First-principles data

PET-OMat-S (machine-learned potential) gives Ti3Hf2C2N3 (R3m) (+2.4% biaxial strain in the (0001) plane) a mean atomic volume of 11.1 Å³/atom.